Compound & Case & Method & Remark & Result \\
\hline
the reaction Ir(hfac)(CO)2* → Ir(hfac)(CO)* + CO* on Ir(211) precovered with 1.1 hfac per nm² & 1.82 nm² cell, hfac: hexafluoroacetylacetonate & harmonic transition-state theory on rev-vdW-DF2 & this method missed its lab check on clean surfaces' barriers; may be too fast, as any rise to the separated fragments isn't counted & lg(k_fwd/s⁻¹) at 200 °C 12.6; lg(k_fwd/s⁻¹) at 300 °C 12.6; lg(k_fwd/s⁻¹) at 400 °C 12.6; base-10 logarithm of the reaction probability per incident gas molecule at 300 °C, if not blocked by the layer 0.0 \\
the reaction AlCl3* → AlCl2* + Cl* on Al/Co-terminated CoAl(110) precovered with 6.6 CO per nm² & 0.91 nm² cell & harmonic transition-state theory on r2SCAN+rVV10//rev-vdW-DF2 & the same calculation in rev-vdW-DF2 missed its lab check on clean surfaces' barriers; the layer rearranges into a higher form than its reference, and a lower one may exist; the saddle has no imaginary mode on a rigid slab; the slab's lower magnetic state isn't used; may be too fast, as any rise to the separated fragments isn't counted & lg(k_fwd/s⁻¹) at 200 °C -0.6; lg(k_fwd/s⁻¹) at 300 °C 1.7; lg(k_fwd/s⁻¹) at 400 °C 3.3 \\
surface reaction cyclo[C(CH3)(SiCl3)CHCHCHCH]* → (MeCp)* + SiCl3* over Si-terminated HfSi(210), axis setting b < c < a & - & harmonic transition-state theory on rev-vdW-DF2 & this method missed its lab check on barriers & lg(k_fwd/s⁻¹) at 200 °C 4.5; lg(k_fwd/s⁻¹) at 300 °C 6.1; lg(k_fwd/s⁻¹) at 400 °C 7.2; common logarithm of the rate constant of the back reaction in s⁻¹ per site, at 300 °C and unit coverages -14.5; log10 of the reaction probability per gas-surface collision at 300 °C -2.2 \\
AlH(CH3)2(ads) → AlH(CH3)(ads) + CH3(ads) on θ-CuAl2(001) (Al-terminated, Cl precoverage 9.6 nm⁻²) & slab cell with a surface area of 1.46 nm² & harmonic transition-state theory on RPBE//rev-vdW-DF2 & the surface itself rearranges; the layer rearranges into a higher form than its reference, and a lower one may exist; the layer has a lower arrangement that the search missed; the barrier may be too high, as the path starts above the reactants' lowest state; may include a further rebuilding of the surface & lg(k_fwd/s⁻¹) at 200 °C -3.5; lg(k_fwd/s⁻¹) at 300 °C -1.0; lg(k_fwd/s⁻¹) at 400 °C 0.8 \\